Simulation summary

compound & symmetry & system & theory & remark & result \\
\hline
CoPtH$_{6}$ & R$\bar{3}$, no. 148 & - & DFT (PBEsol) & - & min. optical phonon freq. at Γ (imag. as negative) -160.0 cm^-1 \\
In2AlGaSbAs3 & Cm & - & r2SCAN meta-GGA & - & mass density 5.158 g/cc; mean nearest-neighbour distance 2.529 Å; lattice parameter along the a axis 14.01 Å; lattice parameter b 4.254 Å; unit-cell edge length c 7.376 Å; conventional unit-cell parameter β 99.68 ° \\
PtTi$_{2}$S$_{3}$Se$_{3}$ & P3m1, no. 156 & in the unit cell of PtZr$_{2}$S$_{3}$Se$_{3}$ & rVV10 & without LO-TO splitting & ω$_{max}$(Γ) 294 cm^-1 \\
HfZrS$_{4}$ & P2/m, no. 10 & -1% axial strain in the [010] direction & DFT-LDA & - & computed bandgap energy 0.79 eV \\